Task: estimate the r²SCAN+rVV10 result for tetragonal Ag₂BeSnSe₄ (space group I4̄) (temperature: 100, grain: 2).
Answer: LTC in the direction of easiest heat flow at 100 K from the phonon Boltzmann equation at the r2SCAN level 2.93 W/mK, average LTC at 100 K excluding isotope scattering, from r2SCAN Boltzmann transport calculations 2.75 W/mK, 4-phonon to total scattering rate ratio for heat-carrying modes (phonon BTE, r2SCAN, 100 K) 19.0 %, r2SCAN BTE mean free path Λ50 at 50% thermal conductivity accumulation at 100 K 56.6 nm, κL along a at 100 K (BTE, r2SCAN) 2.93 W/mK and lattice thermal cond. κ_latt ∥ b (T = 100 K, r2SCAN, Boltzmann eq.) 2.93 W/mK

Task: estimate the r²SCAN with the gap of G0W0@r²SCAN, with independent particles result for rhombohedral AlGeSe (space group R3̄m) (gap: G0W0, wavelength: 193, period: 100, width: 30, height: 150).
Answer: n (film, λ = 193 nm) 2.10 and imaginary refractive index k of the film at 193 nm 2.70

Q: What does HSE06 with spin-orbit coupling give for tetragonal MgHgCd₂Se₄ (space group I4̄2m)?
A: The HSE06+SOC band gap is 1.48 eV, the HSE06 valence-band split-off gap Δso is 0.390 eV, the VB-edge spin splitting Δv from HSE06 is 0.000 meV, the VBM k-linear spin-splitting strength (HSE06+SOC) is 0.08 eV Å, the proportion of Rashba-type spin texture at the VB edge calculated with HSE06 is 0.00 % and the proportion of spin along one axis at the top of the valence band (HSE06 functional) is 51 %.

Task: estimate the DFT-r2SCAN result for the (001) surface plane of tetragonal SmNiSb₂ (space group P4/nmm) (spin polarisation off).
Answer: surface energy 0.81 J m-2

Q: What does r²SCAN+rVV10 give for the (201) surface plane of orthorhombic Sc₄MgIn₃ (space group Pmma)?
A: The surface energy is 1.51 J m-2.

Task: estimate the DFT-r2SCAN result for the (001) surface of Cu2MgSiS4 (space group I-42m) (remark: may be polar).
Answer: surface energy 1.41 J m-2

Q: What does linear response in r²SCAN give for orthorhombic Ti₃GeN (space group Cmcm)?
A: The λep is 0.32.

Task: estimate the DFT-r2SCAN result for monoclinic BaAl₄O₇ (space group C2/c).
Answer: electronic dielectric constant 2.72, minimum optical vibrational frequency 71 cm-1, highest phonon frequency at Γ with the non-analytical term correction 1019 cm-1 and polar coupling factor 1/ε(∞) − 1/ε(0) 0.233

Task: estimate the an optimally tuned hybrid with spin-orbit coupling result for cubic PtSnS (space group P2₁3).
Answer: theoretical band gap 0.99 eV

Task: estimate the r²SCANh result for rhombohedral KNdO₂ (space group R3̄m) (remark: 4f moments left out).
Answer: net spin moment 0.00 μ_B/atom

Q: What does r²SCAN+rVV10 give for tetragonal LaAu₃Ga₄ (space group P4/mmm)?
A: The net spin moment is 0.00 μ_B/atom.

Task: estimate the r²SCAN+U result for monoclinic KGdW.
Answer: bulk elastic modulus 101 GPa